3C-SiC (space group F-43m) (+2% uniaxial strain along [110]) was studied in DFT-PBEsol, where its Poisson's ratio (Hill average) equals 0.161, its longitudinal speed of sound in a polycrystal equals 11.97 km/s, its transverse speed of sound in a polycrystal equals 7.611 km/s and its elastic Debye temperature equals 1139 K. When unstrained SiC (3C, F-43m) is measured, the Debye temperature is 1200 K (quoted as acoustic-phonon Debye temperature, approximate). When unstrained SiC (cubic, F-43m) is measured, the longitudinal speed of sound is 11.2 km/s. When unstrained SiC (phase not stated) is measured, the transverse speed of sound is 7700 m/s (ceramic, hot-pressed). When unstrained SiC (β, F-43m) is measured, the Poisson's ratio is 0.17.

CsCl-type CsI (space group Pm-3m) was studied in DFT (LDA), where its Poisson's ratio (Hill average) equals 0.252, its longitudinal speed of sound in a polycrystal equals 2.454 km/s, its transverse speed of sound in a polycrystal equals 1.413 km/s and its elastic Debye temperature equals 133.4 K. In experiments on it, the Poisson's ratio is 0.26 (CsCl type), the longitudinal speed of sound is 2.225 km/s (CsCl type, 286 K, Hill average of single-crystal elastic constants, ultrasonic pulse), the transverse speed of sound is 1.276 km/s (CsCl type, 286 K, Hill average of single-crystal elastic constants, ultrasonic pulse) and the Debye temperature is 127 K (CsCl type, 298 K).